Calculated properties

At the PBEsol level, HfNbSi2O8 [P2] (remark: doubtful: the average over energy may be far from the value at the Fermi level itself, and can even change the other way) shows a density of states within about 0.4 eV of the Fermi level of 0.309 states/eV per atom.
At the PBEsol level, rhombohedral CMoSiTa [R3m] shows a volume of 13.3 Å³/atom.
According to PET-OMAD-S (machine-learned potential), Ta2VN3 [P-6] (+0.8% uniaxial strain along [1-100]) has an energy relative to the unstrained cell of 0.911 meV/atom and a uniaxial stress, positive in tension of 3.215 GPa.
At the PBE level, a freestanding sheet of SeTeTi (on the lattice of HfSeTe) (remark: doubtful) shows a work function of 4.97 eV.
At the PBEsol+U level, monoclinic titanium orthosilicate (TiSiO4) [P2] (-1.5% biaxial strain in the (100) plane) (remark: doubtful) shows a hole mass (harmonic mean over directions) of 2.323 m_e.
At the PBEsol level, 2H-gallium monosulfide (started as P63/mmc) (remark: doubtful: it includes the strain energy of another functional's geometry) shows an energy relative to the P-6m2 structure of -0.42 meV/atom.
At the LDA level, a sheet of In6Se5S (+2.4% biaxial strain in its plane) shows a calculated smallest direct gap of 1.378 eV.
At the PBE level, hexagonal ordered Si0.5Sn0.5 [P63mc] (-0.5% biaxial strain in the (0001) plane) (remark: without LO-TO splitting) shows a highest zone-center phonon of 339 cm-1.
According to MACE-MPA-0 (machine-learned potential), trigonal C2SiTa2Zr [P-3m1] has an elastic constant C44 of 59.82 GPa, a Poisson's ratio (Hill average) of 0.329, a longitudinal speed of sound in a polycrystal of 5.461 km/s, a transverse speed of sound in a polycrystal of 2.754 km/s and an elastic Debye temperature of 383.0 K.
At the PBEsol level, Ga2B3N3P2 [Cm] (at 15 GPa) shows an electron effective mass of 0.40 m_e.
According to PBEsol, antiperovskite ClNa3O has an electron effective mass of 0.35 m_e.
At the PBEsol level, a freestanding sheet of PTe2VZr (remark: doubtful) shows an ionization potential of 4.78 eV.
At the PBEsol level, ZrTiSi2 [Pmc21] (-1.2% biaxial strain in the (001) plane) shows a lattice constant a of 3.656 Å, a lattice constant b of 5.077 Å, a lattice constant c of 6.812 Å, a density of 5.129 g/cm³, a mean distance to the nearest neighbour of 2.511 Å and a shortest distance from Si to its first shell of neighbours of 2.401 Å.
According to HSE06, SrMgCl4 [P4/mmm] has a calculated band gap of 4.36 eV.
At the PBE level, a freestanding sheet of ordered GeS1.5Se0.5 (on the lattice of Sn2S3Se) (remark: doubtful) shows an ionization potential of 6.47 eV.
According to HSE06, monoclinic GeHf2O8Si [P2/m] has a calculated smallest direct gap of 3.497 eV.
According to PBE, cubic ordered BeSe0.75S0.25 [P-43m] (-2% biaxial strain in the (111) plane) has a lowest optical phonon at the zone centre (negative if imaginary) of 141.8 cm⁻¹ and a mean electronic relative permittivity of 5.887.
At the r2SCAN+rVV10 level, CaSrTi2O6 [Pmm2] (remark: doubtful) shows a hole mass (harmonic mean over directions) of 1.332 m_e.
At the rev-vdW-DF2 level, trigonal ordered WS0.5Se1.5 [P3m1] (-3.6% biaxial strain in the (0001) plane, other dimensions held) (remark: doubtful) shows a hole mass (harmonic mean over directions) of 0.656 m_e.
At the GFN1-xTB (tight binding) level, B6N5As [R32] shows an electron effective mass of 0.85 m_e.
According to r2SCAN, monoclinic ordered PbI0.25Br1.75 [Cm] (remark: doubtful) has an electron effective mass of 0.44 m_e.
According to PBE, trigonal ordered Hg0.25Zn0.75S [P3m1] (-1.5% biaxial strain in the (0001) plane) has a strain normal to the (0001) plane of 0.951 %.
According to LDA, SnSi3 [R3m] (+4.5% biaxial strain in the (0001) plane, other dimensions held) has an energy relative to the unstrained cell of 48.66 meV/atom and a mean in-plane stress, positive in tension of 6.785 GPa.
According to r2SCAN, CaBAs [C2/m] has a lattice constant a of 8.369 Å, a lattice constant b of 3.609 Å, a lattice constant c of 9.052 Å, a density of 3.237 g/cm³, a mean distance to the nearest neighbour of 2.255 Å and a β of the conventional cell of 109.2 °.
According to MACE-MPA-0 (machine-learned potential), orthorhombic Ag2In2Se3Te [Fmm2] has a shear modulus (Hill average) of 11.40 GPa, a Young's modulus (Hill average) of 31.16 GPa, a Poisson's ratio (Hill average) of 0.367, a longitudinal speed of sound in a polycrystal of 3.138 km/s, a transverse speed of sound in a polycrystal of 1.439 km/s and an elastic Debye temperature of 154.5 K.
At the PBE level, a freestanding sheet of zinc gallium sulfide (ZnGa2S4) shows an electron affinity of 4.30 eV.
At the PBEsol level, tetragonal ordered Mg0.5Zn0.5Te [P-4m2] shows a static dielectric constant of 9.7.
According to PBE, AlBN2 [P3m1] (at 10 GPa) has a lattice constant a of 2.820 Å, a lattice constant c of 9.297 Å, a density of 3.413 g/cm³, a mean distance to the nearest neighbour of 1.648 Å, a shortest distance from B to its first shell of neighbours of 1.511 Å and a longest distance from B to its first shell of neighbours of 1.708 Å.
At the PW91 level, trigonal C3NbTa2 [P-3m1] (at 3 GPa) shows a calculated band gap of 0.00 eV.
According to PET-OMAD-S (machine-learned potential), monoclinic NbPtSi2 [P21/m] (at 6 GPa) has a volume of 14.6 Å³/atom.
At the PBEsol level, hexagonal indium(II) selenide (InSe) [P63/mmc] shows a density of states within about 0.2 eV of the Fermi level of 0.353 states/eV per atom.
At the MS2 level, trigonal C4Mo2SiTi [P3m1] (P3m1 order with 30% unlike pairs) shows a density of states within about 0.4 eV of the Fermi level of 0.473 states/eV per atom.